Q: What does HSE06+BSE give for TaGaO4 in No. 216?
A: The E_B of the lowest-lying direct exciton is 1.945 eV, the photon energy of the first optically allowed exciton resonance is 4.702 eV and the real part of the complex refractive index at 589 nm with excitonic effects is 1.613.

Q: What does HSE06+BSE give for K2CsSbO4 in No. 121 (under 5 GPa pressure)?
A: The E_B of the lowest-lying direct exciton is 1.731 eV, the photon energy of the first optically allowed exciton resonance is 3.707 eV and the real part of the complex refractive index at 589 nm with excitonic effects is 1.815.

Task: estimate the G0W0+BSE result for Na2H2Cl3F in No. 6.
Answer: E_B of the lowest-lying direct exciton 1.059 eV, photon energy of the first optically allowed exciton resonance 7.320 eV and real part of the complex refractive index at 589 nm with excitonic effects 1.578

Q: What does HSE06+BSE give for ThSrBr6 in No. 148 (-2% equibiaxial strain in (0001)) (remark: doubtful)?
A: The E_B of the lowest-lying direct exciton is 1.567 eV, the photon energy of the first optically allowed exciton resonance is 4.027 eV and the real part of the complex refractive index at 589 nm with excitonic effects is 1.990.

Task: estimate the HSE06+BSE result for cristobalite-type PNO in No. 24 (under uniaxial strain of -1.6% in the [100] direction).
Answer: E_B of the lowest-lying direct exciton 0.988 eV, photon energy of the first optically allowed exciton resonance 6.221 eV and real part of the complex refractive index at 589 nm with excitonic effects 1.866

Task: estimate the HSE06+BSE result for K2BrCl in No. 65.
Answer: E_B of the lowest-lying direct exciton 1.609 eV, photon energy of the first optically allowed exciton resonance 3.909 eV and real part of the complex refractive index at 589 nm with excitonic effects 1.610

Q: What does G0W0+BSE give for NaLi3B2F10 in C2/m (+1% biaxial strain in the (001) plane)?
A: The E_B of the lowest-lying direct exciton is 2.253 eV, the photon energy of the first optically allowed exciton resonance is 10.35 eV and the real part of the complex refractive index at 589 nm with excitonic effects is 1.316.

Task: estimate the HSE06+BSE result for scheelite-type VYO4 (-1% equibiaxial strain in (100)).
Answer: E_B of the lowest-lying direct exciton 0.969 eV, photon energy of the first optically allowed exciton resonance 3.738 eV and real part of the complex refractive index at 589 nm with excitonic effects 2.276
As measured, unstrained VYO4 (I41/amd) has a refractive index of 1.97 (at 800 nm).